{"formula": "ZnLiNaBr4", "sg": "Pc", "xc": "r²SCAN", "high-frequency dielectric constant ε∞": 2.77}
{"formula": "caesium dichlorobromide (CsBrCl2)", "sg": "R-3m", "xc": "r²SCAN", "high-frequency dielectric constant ε∞": 3.31}